DFT results

In3Gd2Yb (No. 164) | HSE03 (remark: doubtful: it includes the strain energy of another functional's geometry) | excess enthalpy over a mechanical mixture of Pm-3m YbIn and Pm-3m GdIn: 4.805 meV/atom